First-principles data

- (001)-oriented ordered Zr0.5Ti0.5O2 surface (space group P2/c), 12.7 Å thick film: PW91 electron affinity (EA) 3.86 eV
- Hf2TiCN2 (space group P3m1), Cl substituting for C, sublattice concentration 1/4: optB88-vdW (remark: doubtful: it includes the strain energy of another functional's geometry) substitution energy 2.02 eV